Within r2SCAN, CuAuAl4 [I41/amd] is found to have an energy of formation of -0.3 eV per atom.

trigonal Pa2SnO6 [#162] was studied in r²SCAN+rVV10, where its energy of formation equals -3.1 eV per atom.